bare TiN(100) slab, reaction Mo(CO)6 → Mo(CO)5* + CO* at a full inhibitor layer of 2,2,6,6-tetramethyl-3,5-heptanedione (enol) (bound by Hthd → C11H19O2* + ½ H2; 1.7 per nm²), in-plane cell area 1.78 nm² | optB88-vdW//r2SCAN+rVV10 (remark: not checked against measurements) | reaction energy (from the separated reactants to the adsorbed products): -0.17 eV
amorphous HfO<sub>2</sub> with 6.7 OH per 100 Å² of surface, reaction Mo(cht)(CO)3 → Mo(cht)(CO)2* + CO (Mo(cht)(CO)3 = tricarbonyl(cycloheptatriene)molybdenum), in-plane cell area 1.19 nm² | r2SCAN+rVV10 (remark: not checked against measurements; one patch of a glass that a learned potential made) | reaction energy (from the separated reactants to the adsorbed products): -0.12 eV | reaction energy (from the separated reactants to the separated products): 0.13 eV | desorption energy of the gaseous product: 0.25 eV
amorphous SiO<sub>2</sub> with 4.1 OH per 100 Å² of surface, reaction O-H* + TiI4 → O-TiI3* + HI at a full inhibitor layer of (dimethylamino)trimethylsilane (bound by SiMe3(NMe2) + H* → SiC3H9* + C2H7N; 2.8 per nm²), less one molecule per cell,, in-plane cell area 1.45 nm² | HSE06-D3(BJ)//r2SCAN+rVV10 (remark: not checked against measurements; one patch of a glass that a learned potential made; the slab has a lower form) | transition-state energy (relative to the separated reactants): 0.07 eV | activation barrier (from the adsorbed state): 0.89 eV | shift of the transition-state energy by the inhibitor (inhibited less uninhibited surface, each at its best site): 0.70 eV | reaction energy (from the separated reactants to the adsorbed products): -0.31 eV | reaction energy (from the separated reactants to the separated products): -0.04 eV
pristine Cu(111), reaction Ru(dmpd)2 → Ru(dmpd)* + dmpd* (Ru(dmpd)2 = bis(2,4-dimethylpentadienyl)ruthenium) at a full inhibitor layer of butanethiol (bound by BuSH → C4H9S* + ½ H2; 6.1 per nm²), in-plane cell area 1.48 nm² | rev-vdW-DF2//r2SCAN+rVV10 (remark: not checked against measurements; a surface atom is drawn up, over an unknown barrier; from a constrained structure, not a true saddle) | transition-state energy (relative to the separated reactants): 3.87 eV | activation barrier (from the adsorbed state): 4.25 eV | shift of the transition-state energy by the inhibitor (inhibited less uninhibited surface, each at its best site): 2.97 eV
bare Ru(0001), reaction HfCp2Me2 → C12H15Hf* + H* (by C-H scission; HfCp2Me2 = bis(cyclopentadienyl)dimethylhafnium) at a full inhibitor layer of bis(dimethylamino)dimethylsilane (bound by SiMe2(NMe2)2 → SiC6H17N2* + ½ H2; 1.9 per nm²), less one molecule per cell,, 1.57 nm² cell | r2SCAN+rVV10 | Bader charge of the reacting Ru atom at the transition state: 0.04 e | Bader charge of the reacting C atom at the transition state: -0.31 e | Bader charge of the reacting H atom at the transition state: -0.04 e
pristine W(110), reaction [C6H12BO2]* + Hf(NMe2)4 → NMe2* + [C6H12BO2]Hf(NMe2)3* (Hf(NMe2)4 = tetrakis(dimethylamido)hafnium) at a full inhibitor layer of pinacolborane (bound by HBpin → BC6H12O2* + ½ H2; 2.7 per nm²), at a gas pressure of 10 Pa, in a 1.48 nm² simulation cell | transition-state theory on r2SCAN+rVV10 (remark: not checked against measurements; from a constrained structure, not a true saddle; the final products' energy is unknown; with estimated vibrations) | log10 of the net rate per site in s⁻¹, ignoring competing reactions (150 °C): -53.0 | log10 of the net rate per site in s⁻¹, ignoring competing reactions (250 °C): -44.2 | log10 of the net rate per site in s⁻¹, ignoring competing reactions (350 °C): -38.1
amorphous Al<sub>2</sub>O<sub>3</sub> with 7.2 OH per 100 Å² of surface, reaction O-H* + MoO2Cl2 → O-MoO2Cl* + HCl at a full inhibitor layer of pinacolborane (bound by HBpin + H* → BC6H12O2* + H2; 2.7 per nm²), less one molecule per cell,, at a gas pressure of 10 Pa, in a 1.11 nm² simulation cell | transition-state theory on rev-vdW-DF2//r2SCAN+rVV10 (remark: not checked against measurements; one patch of a glass that a learned potential made; the slab has a lower form; with estimated vibrations) | Arrhenius activation energy of the reaction from the adsorbed state (400 °C): 0.82 eV | log10 of the rate constant of the reaction from the adsorbed state in s⁻¹ (400 °C): 7.1 | log10 of the reaction probability per collision (400 °C): -2.8
a-MoO<sub>3</sub> with 4.1 OH/nm² (Mo native oxide model), tricarbonyl(trimethylenemethane)ruthenium adsorbed on a full inhibitor layer of bis(dimethylamino)dimethylsilane (bound by SiMe2(NMe2)2 + H* → SiC4H12N* + C2H7N; 2.0 per nm²), in-plane cell area 1.46 nm² | transition-state theory on r2SCAN+rVV10 (remark: not checked against measurements; one patch of a glass that a learned potential made; with estimated vibrations) | log10 of the rate constant of molecular desorption in s⁻¹ (150 °C): 12.2